Compound, Symmetry, System, Theory, Calculated lowest direct band-gap energy E_dir [eV]
SnLa2MgO6, "R-3, rhombohedral", -, SCAN, 5.053
PtSeBr, "C2/m, monoclinic", -, TPSSh, 1.945
C4H5IN2O, "P-1, triclinic", "under biaxial strain of -4.5% in the (010) plane, other dimensions fixed", HISS+SOC, 5.346
TaSrAsO6, "P312, trigonal", -, DD-r2SCANH, 5.633